Ta₂Hf₃CrN₆ [C2/m] by PET-OMat-S (machine-learned potential) => softest optical mode frequency at q = 0 (negative if unstable) 72.29 1/cm
Pt4SSe6Te [P3m1] by rVV10 => softest optical mode frequency at q = 0 (negative if unstable) 23.11 1/cm
MoB₄ [Immm] by HSE => softest optical mode frequency at q = 0 (negative if unstable) 281.8 1/cm
C10H24Cu2N4O8 [P-1], at 2 GPa by r2SCAN+D3(BJ) (remark: not the ground state) => softest optical mode frequency at q = 0 (negative if unstable) 71.30 1/cm
MoNi₉Sb₂ [P4/mmm] by MACE-MPA-0 (machine-learned potential) => softest optical mode frequency at q = 0 (negative if unstable) 71.69 1/cm
La₂RhPdB₂N₂ [P4̄m2] by GGA-PBEsol => softest optical mode frequency at q = 0 (negative if unstable) 109.8 1/cm
GaAl₄As₄Sb [I4̄m2] by GFN1-xTB (tight binding) => softest optical mode frequency at q = 0 (negative if unstable) -29.75 1/cm
GePb4C4Sn [I-4] by GGA-PBEsol => softest optical mode frequency at q = 0 (negative if unstable) 60.56 1/cm
Cd₂BiSbO₆ [R3̄] by PET-OMat-S (machine-learned potential) => softest optical mode frequency at q = 0 (negative if unstable) 80.93 1/cm
Ca₂MgRu₂ [Immm] by r²SCAN => softest optical mode frequency at q = 0 (negative if unstable) 88.87 1/cm
BaZrP2 [R-3m] by GGA-PBEsol => softest optical mode frequency at q = 0 (negative if unstable) 102.5 1/cm
Mn₄Co₃Ni [Amm2] by GGA-PBEsol => softest optical mode frequency at q = 0 (negative if unstable) 85.51 1/cm
LuHOSe [P2₁/m] by GGA-PBEsol => softest optical mode frequency at q = 0 (negative if unstable) 69.64 1/cm, mean electronic dielectric constant ε∞ 5.846, zero-frequency electronic refractive index (directional average) 2.418
NiGeO₃ [Cmcm] by rigid-ion Morse (force field) => softest optical mode frequency at q = 0 (negative if unstable) 40.43 1/cm
HfNi2Sb [Fm-3m] by SevenNet-0 (machine-learned potential) => softest optical mode frequency at q = 0 (negative if unstable) 110.9 1/cm
Hg₂ZnS₂Se [I4mm] by GGA-PBEsol => softest optical mode frequency at q = 0 (negative if unstable) -116.9 1/cm, optical reflectance for 589 nm light 36.85 %, RI at 589 nm 3.875, RI at 193 nm 1.130, extinction coefficient at 193 nm 1.743
Hg₂SiGe₂ [Cm] by PET-OMAD-S (machine-learned potential) => softest optical mode frequency at q = 0 (negative if unstable) 12.95 1/cm
RuNiAl [P3m1] by PET-OMat-S (machine-learned potential) => softest optical mode frequency at q = 0 (negative if unstable) 70.02 1/cm
FeNi₃S₄ [P4̄3m] by PET-OMat-S (machine-learned potential) => softest optical mode frequency at q = 0 (negative if unstable) 108.0 1/cm
RhCo₃Ni₂Al₆ [I4/mmm] by MACE-MPA-0 (machine-learned potential) => softest optical mode frequency at q = 0 (negative if unstable) 128.7 1/cm
C₁₈H₁₂N₆NiS₄ [P1̄], at 1 GPa by r2SCAN+D3(BJ) => softest optical mode frequency at q = 0 (negative if unstable) 52.11 1/cm
C₃H₅N₅ [P2₁/c], at 2 GPa by HSE06+D3(BJ) => softest optical mode frequency at q = 0 (negative if unstable) 40.85 1/cm
MgPdNiIn [F-43m] by PET-OMat-S (machine-learned potential) => softest optical mode frequency at q = 0 (negative if unstable) 108.0 1/cm
CrCu2 [I4/mmm] by SG4 (remark: not the ground state; doubtful) => softest optical mode frequency at q = 0 (negative if unstable) 143.6 1/cm